compound	symmetry	system	theory	remark	net spin magnetisation per cell [μB]	maximum atom-resolved spin moment [μB]
monoclinic RbAg₂PS₂Se₂	C2, monoclinic	Zn incorporated on the Ag sublattice, site fraction 1/8	PBEsol	doubtful: the moment doesn't fit the electron count, so bands are partly filled on this k-mesh	0.833	0.172
LuScS₂Br₂	-	neutral Lu-site vacancy in a sheet, simulation box of 36 atoms	r2SCAN	doubtful: the moment doesn't fit the electron count, so bands are partly filled on this k-mesh	2.005	0.601
Ag2ZnI4	Pmn21	Bi substituting for Zn, 1 in 4	MS-PBEl	-	0.997	0.381
monoclinic ordered Mg₀.₂₅Zn₀.₇₅O	C2/m, monoclinic	Ni incorporated on the Zn sublattice (site 2 of 2), Ni doping level: 8.33%	PBEsol	-	2.03	1.548
tetragonal SrHfO3	I4/mcm	V substituting for Sr, 1 in 8	r2SCAN+D3(BJ)	-	3	2.446
stannite-type copper cadmium tin selenide	-	Cr incorporated on the Cu sublattice, site fraction 1/10	PBEsol	doubtful: the moment doesn't fit the electron count, so bands are partly filled on this k-mesh	4.25	3.515
SnGe3O8	C2	In substituting for Ge (site 2 of 2), 1 in 6	PBEsol	-	1	0.174
zinc-blende aluminium arsenide	F4̄3m, cubic	Fe incorporated on the Al sublattice, site fraction 1/27	r2SCAN	-	5	3.571